DFT results

* Si0.5Ge0.5(100)-p(2×2) (bare surface, buckled dimers), reaction GeCl4 → GeCl3* + Cl*, 1.22 nm² supercell, gas pressure 10 Pa: transition-state theory on HSE06-D3(BJ)//r2SCAN+rVV10 (remark: r2SCAN+rVV10 missed its lab check on sticking probabilities; a lower path may exist; one random arrangement of the alloy) log10 of the net rate per site in s⁻¹, ignoring competing reactions (150 °C) 4.2, log10 of the net rate per site in s⁻¹, ignoring competing reactions (250 °C) 3.8, log10 of the net rate per site in s⁻¹, ignoring competing reactions (350 °C) 3.4, log10 of the net rate per site in s⁻¹, ignoring competing reactions (450 °C) 3.1
* AlMe3 adsorbed on α-cristobalite SiO2(101) with 4.9 Si-H per nm², adsorbed without dissociation, 0.61/nm²: CCSD(T)-corrected RPA+rSE//r2SCAN+rVV10 (remark: not checked against measurements; counts from the monomer, though the vapour can be largely dimers) adsorption energy (negative if bound) -0.50 eV
* amorphous Al2O3 with 7.2 OH groups per square nanometer and the Mo(C6H6) adsorbate left when Mo(C6H6)2 reacts and C6H6 leaves, H2 adsorbed, 1.11 nm² supercell: optB88-vdW//r2SCAN+rVV10 (remark: not checked against measurements; one patch of a glass that a learned potential made; the precursor's own reaction is doubtful; the slab has a lower form) molecular adsorption energy (negative if bound) -0.30 eV
* gas-phase ion-pair formation e⁻ + iPrOH → iPr⁺ + OH⁻ + e⁻, parent molecule: isopropanol: PBE0-D3(BJ)//ωB97X-D3(BJ) (remark: not checked against measurements) thermochemical threshold energy at 0 K 9.64 eV
* fluorinated (110) face of rutile-phase SnO2 carrying 9.3 fluorine atoms per square nanometer, reaction Sn* + 4 F* + Hhfac(g) → Sn vacancy + SnF3(hfac)(g) + HF(g) at a top Sn atom (originally bonded to 5 O and 1 F), 1.29 nm² surface cell: r2SCAN+rVV10 (remark: this method missed its lab check on which materials etch; sensitive to the slab's thickness) overall reaction energy per atom removed 5.73 eV
* diamond cubic Si in Fd-3m, Sc on Si's site, charge +1, Sc relaxed off the site, no free-carrier scattering: HSE06 (partly with r2SCAN force constants) + T-matrix and Boltzmann transport (remark: the same calculation in r2SCAN missed its lab check on dopants that give free carriers; rough, as it's largely extrapolated to long waves; rough, as its electronic state depends on the k-points; rough, as it relaxed to another structure than r2SCAN's; that move may be an artifact of one k-point; rough, as its distortion may be an artifact of one k-point) lattice thermal conductivity at 300 K (1e21 defects/cm³) 16.5 W/(m K)
* gaseous YCl3(NHMe2), name: trichloro(dimethylamine)yttrium: binary-encounter-Bethe (BEB) theory on Hartree-Fock orbitals with an ωB97M-V threshold (remark: not checked against measurements; Hartree-Fock's electronic state may differ from DFT's) peak total electron-impact ionization cross section 20.5 Å², electron energy at the peak of the ionization cross section 74 eV
* initially bare bixbyite In2O3(111), after adsorbing 3.4 HF per nm², reaction HF(g) → HF(surface, split or whole), 1.78 nm² cell: RPBE//r2SCAN+rVV10 (remark: not checked against measurements; a rebuilt layer, which a real surface needn't reach) mean reaction energy (from zero up to this coverage) -1.03 eV, mean reaction energy (from 1.7 per nm² up to this coverage) -0.65 eV
* TiN in No. 225, Ti-site Nb at the energy barrier top for 1/2[1-10] shear on (110): r2SCAN Bader charge of Nb (on the site nearest the fault plane) 1.74 e, distance from Nb to its nearest atom (on the site nearest the fault plane) 2.035 Å, Bader charge of Nb (far from the fault) 1.90 e, distance from Nb to its nearest atom (far from the fault) 2.162 Å, relaxation volume (far from the fault) 2.8 Å³
* Ru on Rh(111)-supported pseudomorphic bilayer Ir (one adatom): transition-state theory on r2SCAN+rVV10 with PBEsol's prefactor (remark: not checked against measurements; the program warned about an electronic state; functionals disagree on its spin; the slab's magnetism may be an artefact; the added element's arrangement is assumed) rate per path of hopping in the easiest direction (25 °C) 4e+08 s⁻¹, rate per path of hopping in the easiest direction (100 °C) 2.4e+09 s⁻¹, rate per path of hopping in the easiest direction (250 °C) 1.8e+10 s⁻¹, rate per path of hopping in the easiest direction (400 °C) 5.4e+10 s⁻¹
* gas-phase dissociative ionization e⁻ + TiCpMe3 → TiCpMe2 + CH3⁺ + 2 e⁻: r2SCAN-D4//ωB97X-D3(BJ) (remark: not checked against measurements) thermochemical threshold energy at 0 K 12.53 eV
* reaction Ru(EtCp)(dmpd)* → Ru(EtCp)* + dmpd* on Ru(0001), dmpd: 2,4-dimethylpentadienyl: r2SCAN+rVV10//rev-vdW-DF2 (remark: this method puts whole depositions too far uphill; an adsorbed state has a lower form, perhaps behind a barrier) reaction energy (each species adsorbed separately) -3.05 eV
* clean NiSi(010) (Pnma setting, b the shortest axis), surface Si atom (bonded to 4 Ni and Si, and to O of the adsorbate; 0.1 Å above the adsorbate-free surface's top heavy atom) beside reacted AlMe2(OiPr) (split into C4H10AlO (on Ni and Si) and CH3 (on Si)), adsorbed at a surface density of 0.44 × 10¹⁴ per cm²: r2SCAN+rVV10 (remark: the thin slab distorts; the surface is metastable, as it has a lower form; other products may be lower) shortest bond length Si-Ni 2.25 Å, longest bond length Si-Ni 2.38 Å, bond length Si-Si 2.48 Å, bond length Si-O (to the adsorbate) 1.76 Å
* polar orthorhombic ZrO2 (space group 29) with a cation-site Ce fraction of 25%, stress-free, Zr24Ce8O64 SQS supercell, one configuration: r2SCAN+rVV10 (remark: the polar phase is strongly distorted) volume per cation site 35.81 Å³, mean polar displacement of the anions from their fluorite sites 0.209 Å
* Ta3Be2 in No. 127, crystal structure from r2SCAN: PBEsol mean Fermi velocity 4.00 ×10⁵ m/s
* SiH2I2 on the wurtzite ZnO(10-10) facet, hydroxylated with 3.0 terminal and 3.0 bridging OH per nm² and carrying 3.0 H2O per nm², adsorbed without dissociation, 0.75/nm²: ωB97M-V//r2SCAN+rVV10 (remark: not checked against measurements; at best metastable, as a reacted form is lower in r2SCAN+rVV10) adsorption energy (negative if bound) -1.36 eV
* alpha-GeSe, Ge-site Ru (Ru_{Ge}): r2SCAN+rVV10 Bader charge of the Ru atom (defect charge 0) 0.28 e, Bader charge of the Ru atom (defect charge -1) 0.16 e
* bare Pt(111), reaction Ru(tmm)(CO)3 → Ru(tmm)(CO)2* + CO* (Ru(tmm)(CO)3 = tricarbonyl(trimethylenemethane)ruthenium) at a full inhibitor layer of ethanol (bound by EtOH → C2H5O* + ½ H2; 4.2 per nm²), 1.67 nm² cell, gas at 10 Pa: transition-state theory on optB88-vdW//r2SCAN+rVV10 (remark: not checked against measurements; from a constrained structure, not a true saddle; the reference layer relaxed to a lower form; the top may be a constrained point on the way into the layer; with estimated vibrations) log10 of the rate constant of the reaction from the adsorbed state in s⁻¹ (250 °C) -12.4
* hydroxylated m-HfO2(-111) (2.3 terminal OH nm⁻², 2.3 bridging OH nm⁻²), reaction O-H* + Hf(MeCp)2Me(OMe) → O-Hf(MeCp)Me(OMe)* + MeCpH (first ligand exchange), 1.31 nm² surface cell: rev-vdW-DF2//r2SCAN+rVV10 (remark: r2SCAN+rVV10 missed its lab check on barriers; a higher saddle may lie on the way; crowded by its periodic images) activation barrier (from the adsorbed state) 1.12 eV, transition-state energy (relative to the separated reactants) 0.04 eV, reverse barrier (from the adsorbed products) 1.89 eV, overall barrier (largest rise from any state to a later one, desorption included) 1.12 eV
* H interstitial in amorphous In-Ga-Zn-O (In:Ga:Zn = 1:1:2), 162-atom model no. 4: DD-PBE0 (remark: a learned potential made the glass; not checked against measurements) transition level below conduction band (+1/-1, between each charge's most stable site, counting only the hydride at -1) -0.49 eV, transition level below conduction band (+1/-1, between each charge's most stable site) -0.04 eV
* dissociation of adsorbed Al(CH3CH(CH2)CH3)F into Al(CH3CH(CH2)CH3)* and F* on Al-terminated γ-TiAl(110): rev-vdW-DF2 (remark: this method puts whole depositions too far uphill) reaction energy (each species adsorbed separately) 0.31 eV
* gas-phase reaction MoF6 + SiH3NHSiH3 → Mo(N(SiH3)2)F5 + HF, second reactant: a molecular model of an imide bridge; surface modeled: silicon nitride: ωB97M-V//ωB97X-D3(BJ) (remark: not checked against measurements) activation enthalpy at 298 K (from separated reactants, singlet path) 79.8 kJ/mol
* InGaZnO₄ (indium gallium zinc oxide) in P2/m, #10, Tc dopant on a Ga site, Ga and Zn ordered in rows, charge +3, spin 1/2, about Cs symmetry, nucleus: Zn with 4 O at 1.91 to 2.07 Å, 3.34 Å from the atom with the most spin, mean of 2 alike: HSE06 (remark: the isotropic part lacks core polarization) isotropic ⁶⁷Zn hyperfine coupling a 1.51 MHz, axial ⁶⁷Zn hyperfine coupling b (A∥ = a + 2b) 0.14 MHz
* gas-phase abstraction Ru(EtCp)2 + OH → Ru(cyclo[C(CH2CH2)CHCHCHCH])(EtCp) + H2O: r2SCAN-D4//ωB97X-D3(BJ) (remark: the same calculation in ωB97M-V missed its lab check on activation energies) activation enthalpy at 298 K (from separated reactants, doublet path) -33.7 kJ/mol